{"formula": "monoclinic HfO2", "case": "Ti interstitial, net magnetization 1 μB (q = +3), 0 μB (q = +2)", "xc": "DD-r²SCAN", "remark": "the spin is unsure; a lower electronic state was found; the host also self-traps holes; such values missed their lab check", "0 K emission peak width (FWHM) for capture of a VBM hole by the +2 charge state [eV]": 0.47}